Computed values

Compound & Symmetry & Case & Method & Remark & Result \\
\hline
α-cristobalite SiO2(101) with 4.9 single silanols per nm² & - & N atom (in C8H19MoN2O; bonded to C and Mo; accepting an H bond from O) of the adsorbed product of the step O-Mo(NtBu)2(NMe2)* + H2O → O-Mo(NtBu)2(OH)* + HNMe2 (earlier: Mo(NtBu)2(NMe2)2 binds at O-H and loses NMe2 as HNMe2), coverage 0.61 per nm² & PBEsol ΔSCF on r2SCAN+rVV10 geometries & not checked against measurements; the product may have lower forms & core-level N 1s binding-energy shift (relative to N bonded to C and Mo in gaseous Mo(NtBu)2(NMe2)2) 0.81 eV \\
bare Mo(110) & - & N atom (bonded to 2 C and Zr) of intact adsorbed Zr(NMe2)4, coverage 0.89 per nm² & RPBE ΔSCF on r2SCAN+rVV10 geometries & not checked against measurements; the hole is probably overscreened in this small cell; a charge-transfer final state, so the main line may lie higher & N 1s XPS chemical shift vs. N bonded to 2 C and Zr in gas-phase Zr[N(CH3)2]4 (adsorbate-free surface work function added) -0.16 eV \\
β-Si3N4 & P63/m & Ge on Si's site, charge -2, atom: N with 2 Si at 1.62 Å, 1.8 Å from the defect & HSE06 ΔSCF on r2SCAN geometries & such values missed their lab check & N 1s core-level shift relative to the same site in the perfect crystal -3.58 eV; N 1s core-level shift with respect to the site-averaged pristine bulk value -3.88 eV \\
SiO$_{2}$ on the Si$_{3}$N$_{4}$ substrate & - & N atom (bonded to 1 H at 1.01 Å and 2 Si at 1.71 to 1.75 Å; 5.1 Å from the defect's centre; 2.9 Å into the amorphous Si3N4 from the interface) at an N vacancy (charge -1; 5.8 Å into the amorphous Si3N4 from the interface) in a stack & PBEsol ΔSCF on HSE06 geometries & atoms' shifts narrowly missed their lab check; one small model of the interface & core-level shift (CLS) of N 1s from its mean binding energy inside the pristine (defect-free) amorphous Si$_{3}$N$_{4}$ 0.16 eV; initial-state part of ΔE$_{B}$(N 1s) w.r.t. the mean E$_{B}$ of interior sites in amorphous Si$_{3}$N$_{4}$ with the defect absent -0.27 eV; final-state relaxation component of the nitrogen 1s photoemission shift from the average line inside the amorphous Si$_{3}$N$_{4}$ before the defect is introduced 0.43 eV \\